Computed values

Task: estimate the DFT-HSE06 result for tetragonal (P42/nmc) Hf0.25Zr0.75O2 with uncompensated O vacancies on 1.56% of the O sites (zero stress, one Zr24Hf8O63 special quasirandom structure (SQS)) (remark: not checked against measurements).
Answer: average high-frequency dielectric constant ε_∞ 4.83